Computed values

Task: estimate the DFT-PBEsol result for Mn2Pd5Cu (space group I4/mmm).
Answer: density of states within about 0.4 eV of the Fermi level 0.761 states/eV per atom, spin polarisation near the Fermi level 20.51 % and largest spin moment on one atom 3.884 μB